Simulation summary

Formula; Space group; Theory; Average DOS within approximately ±0.2 eV of the Fermi level [states/eV per atom]
WNb3B4; Cm; HISS; 0.206